Simulation summary

rev-vdW-DF2 gives the reaction cyclo[CH(CH(CH3)2)CH2CH2CH(CH3)CH2CH2]* → cyclo[C(CH(CH3)2)CH2CH2CH(CH3)CH2CH2]* + H* on Ru(0001) a C-H bond length in the transition state (breaking bond) of 1.65 angstrom, a ν<sub>imag</sub> of the transition state (magnitude, slab frozen) of 928 cm⁻¹, a net atomic Bader charges summed over the adsorbate in the transition state of -0.07 e and a zero-point energy correction to the forward activation energy of -0.18 eV.
rev-vdW-DF2 predicts that the elementary step cyclo[C(CHCH<sub>3</sub>)CHCHCHCHCH]* → cyclo[C(CHCH<sub>2</sub>)CHCHCHCHCH]* + H* on the Mo(111) surface has a C-H bond length in the transition state (breaking bond) of 1.54 angstrom, a ν<sub>imag</sub> of the transition state (magnitude, slab frozen) of 880 cm⁻¹, a net atomic Bader charges summed over the adsorbate in the transition state of -1.29 e and a zero-point energy correction to the forward activation energy of -0.21 eV.